Calculated properties

Within DFT-r2SCAN, sodium lithium tantalum sulfide (NaLiTa$_2$S$_4$) (space group P$\bar{3}$m1) ((0001) biaxial strain, ε = -1.5%) is found to have a volume per atom of 16.3 A^3/atom.